Calculated properties

compound	space group	case	functional	remark	result
HfO4Zr	No. 7	C–W defect pair (C(O)–W(Hf)), polar orthorhombic phase, Hf and Zr in alternate (001) planes, charge -1, spin 1/2, on the O site with 1 Hf and 2 Zr at a mean 2.11 Å, about C1 symmetry, nucleus: Zr with 6 O at 2.05 to 2.25 Å and 1 C at 2.22 Å, 3.17 Å from the atom with the most spin	PBEsol on HSE06 geometries	not checked against measurements	quadrupole coupling eQVzz/h of ⁹¹Zr 31.2 MHz
HfS2-supported HfSSe layer (Se-Hf-S upward) in AbC BaC registry	-	sites labeled bottom to top, uppercase for anions and lowercase for cations, strained to the same lattice parameter	rev-vdW-DF2 with spin-orbit coupling	not checked against measurements	calculated band gap 0.32 eV
clean Ir(111)	-	band of the antisymmetric C-H stretch of CH3 bonded to N (2 modes per cell) at the reacting site before the step SiMe3* → SiMe2* + Me* (earlier: SiMe3(NMe2) dissociates at its bond to NMe2), 1.0 nm² per periodic cell	rev-vdW-DF2	not checked against measurements	infrared intensity (per cell, field normal to the surface) 1.4 km/mol
Al8SbAs7	F-43m	Ta on Al's site, an ordered alloy, on the 16e site with 4 As neighbours at a mean 2.48 Å	r2SCAN	the spin is unsure	unpaired electrons (charge +2) 0.0; unpaired electrons (charge +1) 1; unpaired electrons (charge 0) 2; local moment on the Ta atom (charge +1, in its PAW sphere) 0.68 μB; local moment on the Ta atom (charge 0, in its PAW sphere) 1.23 μB
aqueous [Sn(C2H8N2)(OH)]⁺	-	distorted trigonal pyramidal, singlet, ligand bound by 2 amine N; ligand, in any protonation state: ethylenediamine	B3LYP-D4/C-PCM with no outer waters	-	bond length from Sn to the ligand's amine N 2.347 Å; bond length from Sn to hydroxide 2.080 Å
Ni3Si	No. 221	Nb diffusion by exchange with a vacancy, occupying the Ni lattice site, associated with a missing Ni atom	r2SCAN	-	Bader charge of Nb (in the lowest state) 1.19 e; magnetic moment of Nb (in the lowest state) 0 μB; relaxation volume (in the lowest state) 5.8 Å³; shortest Nb-Ni distance (in the lowest state) 2.43 Å; shortest Nb-Si distance (in the lowest state) 2.56 Å
near-interface Si vacancy at nitrided SiO2 on the polar faces of 4H-SiC	-	3.8 Å into the 4H-SiC from interface 2, the C face, (000-1), of 4H-SiC against nitrided SiO2, at a site bonded to 4 C	HISS	one site in one model; one charge is only metastable; the same calculation in HSE06 missed its lab check	transition level above valence band of 4H-SiC (-3/-4) 3.91 eV
AlCu3	No. 59	C at a vacancy of Cu near Cu on Al's site, with lattice parameters ordered a < b	r2SCAN + defect scattering theory	not checked against measurements; another form has nearly the same energy	residual resistivity in the dilute limit (averaged over directions) 13.1 μΩ cm per at.%; residual resistivity in the dilute limit (along a) 10.3 μΩ cm per at.%; residual resistivity in the dilute limit (along b) 14.8 μΩ cm per at.%; residual resistivity in the dilute limit (along c) 14.3 μΩ cm per at.%
gaseous C2H3F	-	name: fluoroethylene	G0W0@ωB97X-D3(BJ)//ωB97X-D3(BJ)	not checked against measurements	binding energy of occupied level 7 (counted from the highest, with levels of like energy grouped) 20.7 eV; binding energy of occupied level 8 (counted from the highest, with levels of like energy grouped) 25.1 eV; binding energy of occupied level 9 (counted from the highest, with levels of like energy grouped) 38.2 eV
atomic Al adsorbed on Al/Rh-terminated RhAl(110) precovered with 8.9 O per nm²	-	1.01 nm² cell	rev-vdW-DF2	the surface itself rearranges; may include a further rebuilding of the surface	shortest bond from adsorbate Al to surface Al 2.61 Å; shortest bond from adsorbate Al to surface Rh 2.76 Å
clean Co(0001)	-	ordered monolayer of the amine C10H6F17N (R-NH2 → RNH2*, R = 1H,1H,2H,2H-perfluorodecyl), Γ = 3.81 molecules nm⁻², 2/cell	BEEF-vdW on rev-vdW-DF2 geometries	not checked against measurements	reaction energy per molecule (from the uncoated surface and the gas, negative if favourable) -1.34 eV; work function of the uncoated surface 5.14 eV
O4SiZr	No. 141	La–N defect pair (La(Zr)–N(O)), lowest-energy configuration for each charge state	HSE06	the spin is unsure; the supercell may bias an open shell's anisotropy; not checked against measurements	change in formation energy at a hydrostatic volume change of -1.5% (charge 0) 423 meV; change in formation energy at a hydrostatic volume change of +1.5% (charge 0) -411 meV; change in formation energy at -2% biaxial strain in the (001) plane (charge 0) 810 meV; change in formation energy at +2% biaxial strain in the (001) plane (charge 0) -698 meV; change in formation energy at -1% strain under uniaxial stress along [100] in the most favourable orientation (charge 0) 156 meV; change in formation energy at +1% strain under uniaxial stress along [100] in the most favourable orientation (charge 0) -206 meV
elementary step SiH3Cl* → SiH2Cl* + H* on RuSi(110) (CsCl structure, Ru/Si termination) precovered with 14.4 Si nm⁻²	-	slab cell with a surface area of 0.97 nm²	harmonic transition-state theory on optB88-vdW//rev-vdW-DF2	the same calculation in rev-vdW-DF2 missed its lab check on clean surfaces' barriers; the surface itself rearranges	log10 of the backward rate constant in s⁻¹ (300 °C, per site at unit coverages) 1.0
Cu	No. 225	cleavage along a (111) plane doped with Bi at Cu sites, 9.04 Bi atoms/nm² (1 per 2 primitive surface cells), charge-neutral supercell, cleaved between atomic layers 2.06 Å apart	RPBE on rescaled r2SCAN geometries	not checked against measurements; the guests by themselves already part the crystal	relaxed work of separation (both faces together) 0.581 J/m²
aqueous OH⁻ etching of the ring Si–Si bond SiH(OH)-SiH2 in SiH(OH)(SiH2)5, a cluster model of a-Si	-	explicit solvation by 3 further H2O, 1 mol dm⁻³ etchant, by an associative mechanism	r2SCAN-D4/SMD//B3LYP-D4	this method missed its lab check	Gibbs energy of the product complex relative to the separated reactants (25 °C) -95.2 kJ/mol
amorphous In-Ga-Zn oxide (In:Ga:Zn = 2:3:1)	-	O atom (neighbours Ga at 1.97 Å (which has 5 O), Ga at 2.02 Å (5 O), In at 2.29 Å (6 O), In at 2.31 Å (6 O)), defect-free, quenched sample 2, rearranged to a lower form, 1 eV broadening, energy scale calibrated to ZnO's measured peak	r2SCAN with half a core hole	such values missed their lab check; a learned potential made the glass	onset of the O K-edge absorption (where the cross-section reaches 0.25 Mb) 532.34 eV; centroid of the O K-edge absorption (over 528 to 548 eV) 538.61 eV; peak energy of the O K-edge absorption (1st of 3 peaks) 534.4 eV; peak energy of the O K-edge absorption (2nd of 3 peaks) 538.6 eV; peak energy of the O K-edge absorption (3rd of 3 peaks) 542.4 eV
wurtzite GaN with Mg on 16.7% of the cation sites and Hf on 16.7% of the cation sites	-	(0001) film at 0% biaxial strain, one quasi-random Ga32Mg8Hf8N48 cell	r2SCAN+rVV10	not checked against measurements	longitudinal sound speed along c at open circuit 6.56 km/s
amorphous In-Zn oxide (In:Zn = 1:1)	-	O atom (bonded to 3 In and 1 Zn; 3.55 Å from the defect) at an O vacancy (charge +2; the missing O was bonded to 3 In and 1 Zn; nearest metals Zn at 1.8 Å, In at 2.5 Å, In at 2.7 Å, In at 2.7 Å and Zn at 3.0 Å)	r2SCAN	not checked against measurements; a learned potential made the glass; includes a lasting rearrangement of the glass; without the cell's charged background, about 0.2 eV higher per unit of positive charge; with the core hole its sign may differ	initial-state O 1s binding-energy shift (relative to its element's mean in the defect-free film) 0.45 eV; initial-state O 1s binding-energy shift (relative to the same atom without the defect) 0.12 eV
4H-SiC	P63mc	Sc on Si's site next to vanadium (V, which isn't a vacancy) on Si's site, 4H polytype, charge +1, spin 1/2, on the quasi-cubic site of Si and the quasi-cubic site of Si, about C1 symmetry, nucleus: Si with 4 C at 1.86 to 1.88 Å, 1.86 Å from the atom with the most spin	HSE06	-	net spin on the atom (in its Voronoi cell) 0.001 electrons; net s spin on the atom (in its PAW sphere) -0.003 electrons; net p spin on the atom (in its PAW sphere) -0.006 electrons; net d spin on the atom (in its PAW sphere) 0.009 electrons
RuTi	No. 221	Ag diffusion by exchange with a vacancy, occupying the Ru lattice site, associated with a missing Ru atom	optB86b-vdW on r2SCAN geometries	the same calculation in r2SCAN missed its lab check; an upper bound	activation energy of diffusion at a fixed vacancy concentration 3.72 eV
Sb_Si in NiSi(010) (Ni/Si-terminated, site depth 5.0 Å)	-	axis convention b < a < c	r2SCAN+rVV10 on rescaled rev-vdW-DF2 geometries	the same calculation in rev-vdW-DF2 missed its lab check on pure metals	substitution energy (Sb taken from gaseous SbH3 minus 3/2 H2, Si returned to solid Si) 0.25 eV
Mg on the Si site at the (112)[1-10] symmetric tilt grain boundary in C11b WSi2	-	area per solute atom of 0.82 nm²	r2SCAN	not checked against measurements; the solute relaxes over 1 Å off that site	segregation energy from a substitutional site in bulk WSi2 (negative if bound) (most stable site) -0.54 eV
amorphous GeSe2	-	reaction Se-Se + HBr → Se-Br + H-Se of one molecule with one Se-Se bond, at one 2.35 Å bond picked as typical, with the attacked Se bonded to 1 Se and 1 Ge, and the leaving Se to 1 Se and 1 Ge at an angle of 91° to the bond, with the molecule beside it, before it reacts	r2SCAN+rVV10	a learned potential made the glass	Bader charge of the attacked Se -0.23 e; Bader charge of the leaving Se -0.20 e; Bader charge of the molecule's Br -0.26 e; Bader charge of the transferred H 0.18 e
Be-substituted ZnO in the layered hexagonal phase, kept flat, with Be at 25% cation-site occupancy	-	+1% biaxial strain relative to the wurtzite phase's (0001) plane, one Zn36Be12O48 SQS cell	r2SCAN+rVV10	not checked against measurements	lattice constant a 3.120 Å; lattice constant c 4.882 Å
baddeleyite (O2Zr)	-	N replacing O, O site surrounded by 3 Zr atoms averaging 2.09 Å away, m_tot(q = +4) = 1 μB, m_tot(q = +3) = 0 μB, q = +3 not in its ground-state configuration	r2SCAN	it has rearranged away from the named sites; one charge is never the lowest (negative U)	mass-weighted displacement ΔQ between the charge states (+4/+3) 2.71 amu^½ Å; largest displacement of an atom between the charge states (+4/+3) 0.32 Å
short-circuited capacitor of tetragonal P4mm KNbO3(001) with VN(001) electrodes	-	16 cation planes thick, ending in NbO2 below and KO above, rock-salt VN strained to fit the film, started as one domain, polarized toward the top interface, polarity named as it started, at the interface that the polarization points toward	r2SCAN+rVV10	not checked against measurements; the film split into two opposed domains, so its polarization and field are only means	distance from the film's outermost cations to the electrode's first plane 2.64 Å; buckling of the electrode's first plane 0.82 Å; Bader charge of the nearer half of the electrode 3.39 e/nm²; mean Bader charge of the film's outermost O -1.08 e; greatest height of the film's O beyond its outermost cations 0.48 Å
CMo2	No. 60	interstitial Sb atom	PBEsol on r2SCAN geometries	not checked against measurements	solution energy (against bulk Sb) 7.38 eV
hydroxyl-terminated α-Al2O3(0001) (15.3 μ-OH/nm²)	-	band of the bend of CH bonded to two C and Ru (mixed with the bend of OH bonded to two Al; the 5th highest in wavenumber of 5 such; 6 modes per cell) at the reacting site after the step O-H* + RuCp2 → O-Ru(C5H5)* + CpH, 1.4 nm² per periodic cell	rev-vdW-DF2	not checked against measurements; the product may have lower forms	infrared intensity (per cell, field normal to the surface) 97 km/mol
2H-MoS2 (P63/mmc) containing 2.3×10²¹ cm⁻³ substitutional F_S defects (6.25% of S sites)	-	bulk layered, fixed cell of the undoped crystal (r2SCAN+rVV10), periodic neutral dopants, mirror-only m site, SOC excluded	TASK on r2SCAN+rVV10 geometries	not checked against measurements; another form is close in energy, and other methods may prefer it	share of the conduction band edge on F 1.7 %; spin splitting of the conduction band edge (minority minus majority) 0.003 eV
InAlP2 (P-4m2) with Si on 12.5% of the In sites (1.4×10²¹ cm⁻³)	-	ordered alloy, periodic array of neutral dopants, at the undoped r2SCAN lattice, no spin-orbit coupling	HSE06 on r2SCAN geometries	not checked against measurements	energy of the conduction valley at 0.21 of the way from Γ to Z relative to the band edge (undoped host) 0.135 eV; change on doping in the energy of the conduction valley at 0.21 of the way from Γ to Z relative to the band edge -0.001 eV; energy of the conduction valley at R relative to the band edge (undoped host) 0.323 eV; change on doping in the energy of the conduction valley at R relative to the band edge -0.090 eV
amorphous phase of In-Ga-Zn-O with 1:4:1 cation stoichiometry	-	Ga atom (bonded to 4 O; 3.80 Å from the defect) at interstitial H (charge -1; as H on metal; nearest metals Ga at 1.7 Å, Zn at 1.9 Å, Ga at 2.5 Å, Ga at 2.6 Å and Ga at 3.2 Å)	r2SCAN	not checked against measurements; a learned potential made the glass; usually not the lowest form at this charge; without the cell's charged background, about 0.2 eV higher per unit of positive charge; with the core hole its sign may differ	initial-state Ga 1s binding-energy shift (relative to its element's mean in the defect-free film) -0.14 eV; initial-state Ga 1s binding-energy shift (relative to the same atom without the defect) -0.03 eV
Rh(111) with 1.0 F per nm² on its terrace	-	etch step *RhF3 + *F → RhF4(g) (the Rh is an adatom, and takes F from the terrace), 0.99 nm² cell	rev-vdW-DF2//r2SCAN+rVV10	not checked against measurements; a higher saddle may lie on the way; its electronic state is in doubt; r2SCAN+rVV10's magnetism here may be an artefact; the initial surface has a lower form	activation barrier 0.33 eV